## methylated amorphous SiO2 (a model of SiOCH), with 2.8 Si-CH3 and 1.4 OH per nm², reaction O-H* + Ru(acac)3 → O-Ru(acac)2* + Hacac (Ru(acac)3 = tris(acetylacetonato)ruthenium) at a full inhibitor layer of (dimethylamino)trimethylsilane (bound by SiMe3(NMe2) + H* → SiC3H9* + C2H7N; 0.7 per nm²), 1.45 nm² cell
r²SCAN+rVV10 results
remark: an unconfirmed saddle; one patch of a glass that a learned potential made; the slab may have a lower form
transition-state Bader charge of the reacting H atom: 0.66 e
transition-state Bader charge of the reacting Ru atom: 1.70 e